DFT results

We ran DFT-r2SCAN on a freestanding 1.25-nm-diameter nanowire oriented along the [0001] direction of rhenium (Re) (space group #194) (37 atoms per repeat) (remark: not checked against measurements) and found that its energy per atom relative to the bulk crystal at 0 K is 0.964 eV atom⁻¹ and its excess energy normalized by the nominal surface area at 0 K is 3.27 J/m2.